crystal & symmetry & method & remark & enthalpy of mixing ΔH$_{mix}$ from the R$\bar{3}$m end members In$_3$Se and Y$_3$Se [meV atom⁻¹] \\
\hline
Y$_4$In$_5$Se$_3$ & C2/m, no. 12 & DFT-r2SCAN & doubtful: the cell and its end members may not have kept one structure & -460.0 \\